crystal, space group, system, theory, remark, result
YW4B, "Pmmn, orthorhombic", -, r2SCAN, -, density ρ 14.06 g/cm3; decomposition energy (negative if stable) 38 meV per atom; E_coh 7.16 eV atom⁻¹; N(EF) 0.41 per eV per atom
CrFe2P3, Pnma, (021) surface, r2SCAN, -, surface energy 1.67 J m⁻²
Ba2Sc2Se5, "Cmcm, orthorhombic", -, r2SCAN, -, calculated direct gap Eg^dir 1.51 eV
SrCuS2O6, "P-1, triclinic", -, r2SCAN, -, density ρ 3.55 g/cm3; decomposition energy (negative if stable) 87 meV per atom; E_coh 4.63 eV atom⁻¹; N(EF) 0.17 per eV per atom
YMg3AsP2, "P2_1/m, monoclinic", -, r²SCAN+rVV10, -, calculated direct gap Eg^dir 0.96 eV
TiRuGe, Pnma, -, r2SCAN, -, volume per atom 15.2 Å³ per atom
Fe4CoNiPd2Al8, "P3m1, trigonal", -, r²SCAN+rVV10, -, volume per atom 13.7 Å³ per atom
BiNi2AlO6, P-3c1, -, r²SCAN+U+rVV10, -, volume per atom 10.7 Å³ per atom
NiFe2SiO6, "Pnma, orthorhombic", -, r²SCAN+U, -, density ρ 4.63 g/cm3; decomposition energy (negative if stable) 97 meV per atom
Ca4NiO5, "Pmma, orthorhombic", transition: Néel, HSE06 fit to orders, -, Weiss temperature θ from exchange constants fitted to HSE06 spin-configuration energies 5 K
NiZrSnO6, "P6_322, hexagonal", -, r²SCAN+U+rVV10, -, ΔEf -2.00 eV atom⁻¹
Hg6TiV2S6, R-3, -, r2SCAN, -, ΔEf -0.70 eV atom⁻¹
Bi2NiO5, "P2_1/c, monoclinic", -, r²SCAN+U+rVV10, the magnetic order is undecided, magnetic moment per atom 0.25 μB/atom
GeSbTe, "P-3m1, trigonal", -, vdW-DF3-opt2, -, ΔEf -0.04 eV atom⁻¹
Fe5Si3, "Pbam, orthorhombic", (0 1 0) surface, r2SCAN, -, electron work function 4.58 eV
Ni2TiO4, "Cmmm, orthorhombic", -, r²SCAN+U, -, bulk modulus K 145 GPa